Simulation summary

ordered Sr3Sb0.5P1.5 (#11) by r2SCAN+rVV10 => mean Bader basin volume (Sr) 22.7 Å³, mean Bader basin volume (Sb) 57.9 Å³, mean Bader basin volume (P) 48.6 Å³